formula; space group; system; method; mean transverse strain [%]
tetragonal InMn2Rh3; P4/mmm; -0.8% uniaxial strain along [001]; GGA-PBEsol; 0.291